[r2SCAN+rVV10] P42/nmc tetragonal Hf0.5Zr0.5O2:N (3.12% of anion sites) with charge-compensating V_O (1.56% of O sites), in-plane cell vectors of the polar phase's (111) plane scaled by +2% biaxial strain, own orientation of lowest energy, one special quasi-random Hf16Zr16O61N2 cell (remark: the tetragonal cell is distorted, and is tetragonal only on average): effective coordination number of N = 3.9, mean bond length of N = 2.174 Å